Simulation summary

Formula & Case & Theory & Remark & Classical (Franck-Condon) emission energy for radiative electron capture at charge +1 [eV] & Vertical photoionization energy for electron emission from charge state 0 [eV] & Vertical emission energy for radiative capture of a hole by the defect in charge state 0 [eV] & Vertical hole photoionization energy of the defect in charge state +1 [eV] \\
\hline
Si-I & indium-platinum pair (In_Si–Pt_Si), total magnetic moment 0 μB for q = +1 and 1 μB for q = 0 & HISS & such values missed their lab check & 0.76 & 1.10 & 0.32 & 0.66 \\